Calculated properties

| Compound | Symmetry | Method | Cell volume per atom [Å³/atom] |
|---|---|---|---|
| As3 Ga3 In1 Sb1 | R3m | GFN1-xTB (tight binding) | 25.6 |